DFT results

With r2SCAN+rVV10, we obtain for the reaction H* + H* → H2(g) (recombinative desorption) at the two atoms of one dimer (Ge-H and Ge-H) on H-covered Si(001)-2×1, with its top layer of Ge (surface cell area 2.36 nm²) a transition-state interatomic distance of the H–H bond made in the reaction of 1.03 Å, a TS bond length of the shorter of the two Ge–H bonds that are cleaved of 1.74 Å, a transition-state interatomic distance of the Ge–H bond broken in the reaction, larger of two values of 1.99 Å and a lower bound on ν‡ (imaginary mode, absolute value) of 1144 cm⁻¹.

Calculations on the reaction O-H* + SiH4 → O-SiH3* + H2 on amorphous SiO2 with 4.1 OH per nm² (1.45 nm² cell) with r2SCAN+rVV10 (remark: one patch of a glass that a learned potential made; the slab has a lower form) yield a H-H separation at the saddle point (bond formed in the reaction) of 1.03 Å, a dTS(Si–O) of the bond formed in the reaction of 1.83 Å, an O–H separation at the saddle point for the bond that breaks of 1.19 Å, a Si–H separation at the saddle point for the bond that breaks of 1.71 Å, a lower limit on the imaginary-mode wavenumber at the TS of 1023 cm⁻¹ and a ΔE_ZPE of the transition state with respect to the isolated reactants of -0.08 eV.